## Li2AgNbS4 (P-42m)
PET-MAD-S 1.6+D3(BJ) (machine-learned potential) results
remark: doubtful: the cell and its end members may not have kept one structure
enthalpy of mixing ΔH_mix from the P-43m end members Li3NbS4 and Ag3NbS4: -13.66 meV/atom